Simulation summary

Within r2SCAN+rVV10, the reaction Se-Se + CH3OH → Se-OCH3 + H-Se of one molecule with one Se-Se bond in amorphous GeSe2 (at one 2.34 Å bond picked as typical, with the attacked Se bonded to 1 Se and 1 Ge, and the leaving Se to 1 Se and 1 Ge at an angle of 98° to the bond, in the product) (remark: a learned potential made the glass) is found to have a QTAIM charge of the attacked Se center of 0.24 e, a net atomic charge of the leaving Se from Bader analysis of -0.14 e, a Bader charge on the O atom of the molecule of -1.04 e and a Bader charge of the transferred hydrogen of -0.04 e. The reaction Se-Se + H2 → Se-H + H-Se of one molecule with one Se-Se bond in a-As₂Se₃ (at one 2.37 Å bond picked for a low transition state, with the attacked Se bonded to 1 Se and 1 As, and the leaving Se to 1 Se and 1 As at an angle of 86° to the bond, with the molecule beside it, before it reacts) was studied in r2SCAN+rVV10 (remark: a learned potential made the glass), where its QTAIM charge of the attacked Se center equals -0.14 e, its net atomic charge of the leaving Se from Bader analysis equals -0.19 e, its partial charge (Bader) on the attacking H of the molecule equals -0.02 e and its Bader charge of the transferred hydrogen equals -0.01 e.